Computed values

r²SCAN run on Cl4I2K2Te (space group I4/m) finished: K0 = 10 GPa